{"compound": "CsCNSe", "space_group": "Pnma", "system": "(010) surface, 15.9-Å-thick slab", "method": "WC", "electron affinity [eV]": 1.10}
{"compound": "Sc3PdGaSn", "space_group": "I4/mmm", "method": "SevenNet-l3i5 (machine-learned potential)", "transverse speed of sound in a polycrystal [km/s]": 1.672, "elastic Debye temperature [K]": 207.1}